First-principles data

ZnAl2Cl8 (C2/m) | r2SCAN+rVV10 | electrons per atom (filled shells, Zn 3d) 10 | band centre from the valence band top (filled shells, Zn 3d) -5.19 eV | electrons per atom (filled shells, Al 3p) 1.5 | electrons per atom (filled shells, Cl 3p) 5.5 | band centre from the valence band top (filled shells, Cl 3p) -1.61 eV